gaseous Sb(OH)2⁺, singlet, cation of: dihydroxoantimony by ωB97X-D3(BJ) -> minimum center–ligand bond length r(Sb–O) 1.867 Å, maximum centre-to-ligand Sb–O distance 1.883 Å, O–Sb–O valence angle 95 degrees
gaseous Sb(OtBu)3 by PBE0-D3(BJ) -> shortest center-to-ligand Sb-O distance 1.931 Å, longest antimony-oxygen distance from centre to ligand 1.968 Å, q_IAO of the central Sb 1.42 e, net Bader charge on the Sb center 1.90 e
gaseous SbO2(OH)⁻, doublet, anion of: hydroxodioxoantimony by ωB97X-D3(BJ) -> minimum center–ligand bond length r(Sb–O) 1.850 Å, maximum centre-to-ligand Sb–O distance 2.005 Å, θ_min(O–Sb–O) 99 degrees, widest angle at antimony between two Sb–O bonds 121 degrees
gaseous Sb(OEt)3⁻, doublet, anion of: triethoxoantimony by ωB97X-D3(BJ) -> minimum center–ligand bond length r(Sb–O) 2.011 Å, maximum centre-to-ligand Sb–O distance 2.143 Å, θ_min(O–Sb–O) 85 degrees, widest angle at antimony between two Sb–O bonds 165 degrees